Simulation summary

LAK on r2SCAN geometries predicts that a Zn atom (bonded to 4 O; 3.47 Å from the defect) at an O vacancy holding one H (charge -1; as H on metal; the missing O was bonded to 2 Ga and 2 Zn; nearest metals Ga at 1.8 Å, Zn at 2.5 Å, Ga at 2.9 Å, In at 3.3 Å and Zn at 3.5 Å) in low-density a-InGaZnO$_{4}$ model with ρ = 5.24 g·cm⁻³ (remark: such values missed their lab check; a learned potential made the glass; it may ionize in a larger cell; metals trap two of the electrons, and in HSE06 such forms are almost never as stable as charge +1; includes a lasting rearrangement of the glass) has a ⁶⁷Zn C_Q of -32.6 MHz.